1. TiVW2N2 (No. 21): DFT (PBE) density of states within about 0.4 eV of the Fermi energy 0.463 states/eV per atom, energy relative to the ordered Imm2 structure -2.693 meV per atom
2. PtGeSb2Te5 (P3m1): rev-vdW-DF2 density of states within about 0.2 eV of the Fermi energy 0.633 states/eV per atom